Computed values

RPBE-D3//r2SCAN+rVV10 run on ZnMe2 adsorbed on α-quartz SiO2(0001) with 9.7 geminal silanols per nm², 0.70 intact molecules per nm² (remark: the same calculation in r2SCAN+rVV10 missed its lab check) finished: adsorption energy, defined as E(adsorbate/surface) − E(surface) − E(free adsorbate) = -0.36 eV
HSE06-D3//r2SCAN+rVV10 run on pyridine adsorbed on Ge(100)-(2×1), with one H on each dimer atom, coverage 0.78 per nm², intact (remark: not checked against measurements) finished: adsorption energy, defined as E(adsorbate/surface) − E(surface) − E(free adsorbate) = -0.35 eV
r2SCAN+rVV10//rev-vdW-DF2 run on SiH3F adsorbed on the Si-terminated (112) surface of tetragonal MoSi2 (remark: the same calculation in rev-vdW-DF2 missed its lab check) finished: energy of adsorption (negative = exothermic) = -0.30 eV, reaction energy to form it from the gases HF, SiH4 and H2 = -1.46 eV
r2SCAN+rVV10//rev-vdW-DF2 run on ZnCl2 adsorbed on Rh(111) already carrying 11.9 Zn adatoms per square nanometre, lateral cell area: 1.01 nm² (remark: the same calculation in rev-vdW-DF2 missed its lab check on clean surfaces; the surface itself rearranges; an adsorbed state may be short-lived; the slab's lower magnetic state isn't used) finished: energy of adsorption (negative = exothermic) = -3.40 eV
r2SCAN+rVV10//rev-vdW-DF2 run on adsorbed CH3N(CH3)CHCH2 on Ni–Si-terminated NiSi(010) (lattice constants ordered b < a < c) (remark: the same calculation in rev-vdW-DF2 missed its lab check) finished: energy of adsorption (negative = exothermic) = -2.47 eV, reaction energy to form it from the gases CH4, NH3 and H2 = 2.51 eV
HSE06-D3//r2SCAN+rVV10 run on atomic N adsorbed on hydroxylated wurtzite ZnO(0001), with 5.6 bridging OH per nm², coverage 0.92 per nm² (remark: not checked against measurements; the slab has an unscreened polarization field; a bond of the surface opens) finished: adsorption energy, defined as E(adsorbate/surface) − E(surface) − E(free adsorbate) = -1.89 eV, energy of adsorption from half an isolated N2 molecule = 3.01 eV
rev-vdW-DF2 run on Si-terminated C49-TiSi2(021) slab (cell edges a < c < b) with adsorbed SiHCl3 (remark: this method missed its lab check) finished: energy of adsorption (negative = exothermic) = -0.34 eV, reaction energy to form it from the gases HCl, SiH4 and H2 = -2.76 eV
RPA+rSE@PBEsol//r2SCAN+rVV10 run on CH4/α-Al2O3(0001) adsorption system, bare surface, 0.73 intact molecules per nm² finished: adsorption energy, defined as E(adsorbate/surface) − E(surface) − E(free adsorbate) = -0.30 eV
rev-vdW-DF2 run on CH2CNH adsorbed on the Al-terminated RuAl(100) surface (remark: this method missed its lab check) finished: energy of adsorption (negative = exothermic) = -2.45 eV, reaction energy to form it from the gases CH4, NH3 and H2 = 1.85 eV
optB88-vdW//rev-vdW-DF2 run on AlF adsorbed on the Ir(111) surface (remark: the same calculation in rev-vdW-DF2 missed its lab check) finished: energy of adsorption (negative = exothermic) = -3.34 eV, formation energy E_f with respect to solid aluminum and gaseous HF and H2 = -3.49 eV
ωB97M-V//r2SCAN+rVV10 run on SiH3(NMe2) adsorbed on Si(111), with one CH3 on each top Si atom, 0.87 intact molecules per nm² (remark: not checked against measurements) finished: adsorption energy, defined as E(adsorbate/surface) − E(surface) − E(free adsorbate) = -0.41 eV
rev-vdW-DF2 run on AlH3* on Al/Ir-terminated IrAl(110) (remark: this method missed its lab check; a bond is so stretched that an adsorbate may be little more than its pieces) finished: energy of adsorption (negative = exothermic) = -3.73 eV, ΔEf vs. Al(s) and H2(g) = -2.34 eV
RPBE-D3//r2SCAN+rVV10 run on HF on C(111):H (diamond, one H per topmost C), 1.14 intact molecules per nm² (remark: not checked against measurements) finished: adsorption energy, defined as E(adsorbate/surface) − E(surface) − E(free adsorbate) = -0.13 eV
r2SCAN+rVV10//rev-vdW-DF2 run on SiH3OC(CH3)(CHC(CH3)(O))(ads) on Cu(111) (remark: the same calculation in rev-vdW-DF2 missed its lab check; a lower, chelated state may have been missed; some starts fell apart, so it may be short-lived) finished: energy of adsorption (negative = exothermic) = -1.25 eV, E_form using CH4, H2O, SiH4 and H2 gases as references = 4.58 eV
r2SCAN+rVV10 run on hydroxylated bixbyite In2O3(111) (3.4 bridging OH per nm²) with adsorbed CH4, 0.56 intact molecules per nm² (remark: not checked against measurements) finished: adsorption energy, defined as E(adsorbate/surface) − E(surface) − E(free adsorbate) = -0.29 eV
RPBE-D3//r2SCAN+rVV10 run on Hf(NEtMe)4 adsorbed on bare AlN(10-10), coverage 0.59 per nm², intact (remark: not checked against measurements; partly dissociated, with a bond stretched by over 18%; at best metastable, as a reacted form is lower in r2SCAN+rVV10) finished: adsorption energy, defined as E(adsorbate/surface) − E(surface) − E(free adsorbate) = -4.93 eV